Computed values

SOGGA predicts that PbCGe$_2$Si$_6$ (space group Cm) has a mixing energy relative to CGeSi$_3$ and PbGeSi$_3$ in the Imm2 structure of 58.32 meV atom⁻¹.

DFT-PBEsol predicts that Cr$_3$Ru (110) (space group P4/mmm) (thickness t = 4.0 Å) (remark: doubtful) has a magnetic moment of 0.27 μ_B/atom.

DFT (LDA) gives a neutral interstitial nitrogen atom ($\mathrm{N_{i}}$) in WRh$_3$ (space group C2/m) (supercell size: 32 atoms, chemical potential limit: Rh-rich) (remark: doubtful: it includes the strain energy of another functional's geometry) a ΔE$_f$ of 0.06 eV.

r2SCAN+SOC predicts that PdSbF$_6$ (001) (space group Fm-3m) (thickness t = 4.2 Å) has a DOS within ~0.2 eV of E$_F$ of 0.628 states/eV per atom.

HSE12s gives a slab model of the (0001) surface of Pt$_3$Ag$_2$ (≈12 Å thick, Pt → Cu substitution at the outermost Pt sites) (remark: doubtful) a work function φ of 4.29 eV.

HISS predicts that CuAuO$_2$ (10-10) (space group P6$_3$/mmc) (thickness t = 5.2 Å) has a largest on-site spin moment of 0.522 μ_B.

PBEsol+D3(BJ) gives tellurium at the antimony position ($\mathrm{Te_{Sb}}$) (site 2 of 6) in ordered In$_{0.375}$Ga$_{0.625}$Sb (space group Pmm2) (on 1 of 16 sublattice sites) a calculated energy gap between occupied and unoccupied states of 0.000 eV.

PBEsol+DMFT predicts that a 2D sheet of Ag$_2$MoBr$_6$ (space group R-3) (number of layers: 1) has a max. long-lived d moment (PM state) of 2.231 μ_B and a max. instantaneous d moment of 2.646 μ_B.